Computed values

compound & system & theory & mean Bader charge on Zn atoms [e] & mean Bader charge on Cd atoms [e] & mean Bader charge on O atoms [e] \\
\hline
h-BN-like ZnO with 25% Cd substitution on the cation sublattice, layers constrained to be planar & clamped to the wurtzite phase's (0001) plane at -3% biaxial strain, one quasi-random Zn36Cd12O48 cell & r2SCAN+rVV10 & 1.26 & 1.23 & -1.25 \\